Np4AsP3 [Im-3m]; r2SCAN meta-GGA (remark: doubtful: the cell and its end members may not have kept one structure); energy of mixing ΔE_mix (reference states: NpAs and NpP, both in space group Pm-3m) 9.748 meV atom⁻¹
BaMgO2 [P4/nmm], (100) facet, slab thickness = 9.8 Å; HSE06 hybrid DFT; average nearest-neighbor distance 2.158 Å; geometric slab thickness excluding atomic radii 8.016 Å; minimum interatomic distance 1.998 Å
Ta4V2Si5 [C2/c], Ge substituting for Si (Ge_{Si}) (next to 3 Si, 5 Ta and 2 V), on 1 of 20 sublattice sites; r2SCAN meta-GGA; substitutional energy 0.58 eV
BaLa2Co [R3m]; DFT (PBEsol); electronic density of states near the Fermi level (within about 0.4 eV) 1.036 states/eV per atom
Pt2SbSe3 [P-3]; DFT (PBEsol); electronic density of states near the Fermi level (within about 0.4 eV) 0.386 states/eV per atom
Zn7SeTe6 [R3m], neutral Se-on-Te antisite defect (SeTe) (site 5 of 6), 42-atom supercell, referenced to the pure elements; MS1 (remark: doubtful: it includes the strain energy of another functional's geometry); ΔE_f -0.43 eV
Hf4SbAs2P [P-6m2], Bi substituting for Sb (BiSb), on 1 of 4 sublattice sites; HSE06 hybrid DFT; electronic density of states near the Fermi level (within about 0.4 eV) 0.226 states/eV per atom
Hf2TiN2 [C2/m]; DFT (PBEsol); electronic density of states near the Fermi level (within about 0.4 eV) 0.448 states/eV per atom; Voigt–Reuss–Hill shear modulus 127.1 GPa; Young's modulus (Voigt–Reuss–Hill average) 319.2 GPa; Poisson's ratio (Voigt–Reuss–Hill average) 0.256; longitudinal sound velocity v_l (polycrystalline) 5.877 km s⁻¹; polycrystalline shear wave velocity 3.366 km s⁻¹
XA-type Mn2CoGa, Zn substituting for Mn (ZnMn) (next to 4 Co and 4 Mn), on 1 of 16 sublattice sites; r2SCAN meta-GGA (remark: doubtful); substitutional energy 0.00 eV
Hf4BN2 [Cmcm], P substituting for N (PN), on 1 of 12 sublattice sites; DFT-LDA; electronic density of states near the Fermi level (within about 0.4 eV) 0.404 states/eV per atom
Ti4CoCu3 [I4mm], neutral Ti-on-Cu antisite defect (TiCu) (next to 4 Co, 4 Cu and 6 Ti), 32-atom simulation cell; AM05; electronic density of states near the Fermi level (within about 0.4 eV) 0.992 states/eV per atom
Rb2MgMnF6 [P4/mmm], Zn substituting for Mg (ZnMg), on 1 of 4 sublattice sites; DFT (PBEsol) (remark: not the ground state); substitutional energy 3.60 eV
α-CeC2, (110) facet, slab thickness = 10.5 Å; HSE06 hybrid DFT; calculated VBM–CBM gap 0.00 eV; vs observed: bulk CeC2 (CaC2 type, I4/mmm): band gap = 0 eV (metallic, no gap)
La2Cu5PdNi4 [Cmmm]; r2SCAN meta-GGA; electronic density of states near the Fermi level (within about 0.4 eV) 0.483 states/eV per atom; energy of mixing ΔE_mix (reference states: LaPd3Ni2 and LaCu3Ni2, both in space group P6/mmm) -24.48 meV atom⁻¹
Au4In2SnSb [Pmm2]; r2SCAN meta-GGA; volume per atom 21.8 Å³ per atom
TiSi2 [P21/m]; rSCAN; calculated VBM–CBM gap 0.00 eV; vs observed: TiSi2 (face-centred orthorhombic, Fddd): band gap = 0 eV (a metal, no gap)
La2PtPdP2 [P-6m2], S substituting for P (SP) (next to 3 Pd), on 1 of 8 sublattice sites; r2SCAN+SOC; electronic density of states near the Fermi level (within about 0.4 eV) 0.417 states/eV per atom
RhCo [I41/amd], (100) facet, slab thickness = 5.4 Å; DFT (PBEsol); net magnetization 1.20 Bohr magnetons per atom
Bi2Sn3As6 [Cm], vanadium substituting for Sn (site 3 of 3), on 1 of 9 sublattice sites; SOGGA (remark: doubtful: it includes the strain energy of another functional's geometry); substitutional energy 1.00 eV
HfPdSi [Pnma], (001) facet, slab thickness = 7.5 Å; HSE06 hybrid DFT; calculated VBM–CBM gap 0.00 eV
Sn4SSe7, Sb substituting for Se (SbSe) (site 7 of 7) in a sheet, on 1 of 21 sublattice sites; MACE-MPA-0 (machine-learned potential); substitutional energy 1.36 eV
TiIrRhGa [I-4m2], neutral vacant Ga site (VGa), 32-atom supercell, referenced to the pure elements; DFT (PBEsol); ΔE_f 3.02 eV
CaPt7Bi2P2 [I4/mmm], Co substituting for Pt (CoPt) (12-fold site), on 1 of 14 sublattice sites; r2SCAN meta-GGA; a 3.985 Å; c-axis length 29.28 Å; mean distance between the dopant and its 12 nearest neighbours 2.890 Å; ΔV_atom/V_atom -0.354 %
ScBi3Se6 [P21/m], (010) surface, 4.0 Å film; DFT-LDA; VBM depth below vacuum 5.75 eV